Q: What does r2SCAN give for trigonal ordered Ba$_{0.5}$Ca$_{0.5}$Mg$_{4}$Y [No. 156] (remark: doubtful: it includes the strain energy of another functional's geometry)?
A: The mixing energy relative to CaMg$_{4}$Y and BaMg$_{4}$Y in the P-6m2 structure is 3.538 meV/atom.